Calculated properties

Task: estimate the r2SCAN meta-GGA result for Hf₄NiAs (space group No. 97).
Answer: electric field gradient V_zz at Hf -10.0 ×10²¹ V/m², (V_xx − V_yy)/V_zz at the Hf site 0.31, Hf quadrupolar coupling magnitude 818 MHz, highest NQR transition frequency for Hf 174 MHz, electric field gradient V_zz at Ni -1.16 ×10²¹ V/m² and (V_xx − V_yy)/V_zz at the Ni site 0.00

Task: estimate the r2SCAN meta-GGA result for La₂RuCu₃Sn₄ (space group No. 115).
Answer: single-crystal elastic constant C11 123 GPa, single-crystal elastic constant C12 66.8 GPa, single-crystal elastic constant C13 73.1 GPa, single-crystal elastic constant C33 130 GPa, single-crystal elastic constant C44 35.9 GPa and single-crystal elastic constant C66 42.5 GPa